Calculations on Nd2O3(01-11) grown on ZrSiO4(100) with r2SCAN+rVV10 yield a work of separation (WoS) of 1.44 J m-2, a smallest cross-interface atomic separation of 1.98 Å and an interface dipole Δ of -1.04 eV. Calculations on InP(110) grown on LaLuO3(100) with r2SCAN+rVV10 yield a work of separation (WoS) of 1.36 J m-2, a smallest cross-interface atomic separation of 2.13 Å and an interface dipole Δ of 1.10 eV. With r2SCAN+rVV10, we obtain for Al(110) grown on Pt2Te3(0001) a work of separation (WoS) of 0.724 J m-2, a smallest cross-interface atomic separation of 2.69 Å and a contact potential difference (CPD) of -0.432 eV. With r2SCAN+rVV10, we obtain for Re(0001) grown on Co2Si(001) a work of separation (WoS) of 4.98 J m-2, a smallest cross-interface atomic separation of 2.41 Å and a contact potential difference (CPD) of 0.311 eV.